SrGeO$_2$ [Cmcm, orthorhombic] was studied in r²SCAN, where its formation energy per atom equals -2.1 eV per atom.

Within r²SCAN, ScFe [Fd$\bar{3}$m, cubic] is found to have a D$_{calc}$ of 4.80 g/cc, an energy above the lowest-energy combination of other phases of 48 meV per atom, a crystal binding energy relative to isolated atoms of 4.42 eV per atom and a Fermi-level density of states of 0.77 per eV per atom.

La$_5$Cr$_5$O$_{14}$ [C2/c, monoclinic] was studied in HSE06, where its calculated band gap E$_g$ equals 2.7 eV.

Within r²SCAN, Be$_3$SiB$_2$ [I$\bar{4}$2d, tetragonal] is found to have a formation energy per atom of -0.1 eV per atom.